DFT results

rev-vdW-DF2 gives zinc chromium selenide (ZnCr2Se4) [Fd-3m] a cell volume per atom of 20.8 A^3/atom.